At the RPBE level, an ordered alloy with Ru on 1 of 16 Cu sites in Cu (Fm-3m) (neutral Cu15Ru cell of symmetry Im-3m) shows an average lattice parameter a referred to the host unit cell of 3.687 Å.
According to RPBE, an ordered alloy with Sc on 1 of 16 W sites in W (Im-3m) (neutral W15Sc cell of symmetry Pm-3m) has an average lattice parameter a referred to the host unit cell of 3.205 Å.
According to PBEsol, ordered Nb-for-Ru substitution (1 per 16 Ru sites) in Ru (P63/mmc, no. 194) (neutral Ru15Nb cell of symmetry P-6m2) has an average lattice parameter a referred to the host unit cell of 2.704 Å and a mean c lattice constant per host cell of 4.283 Å.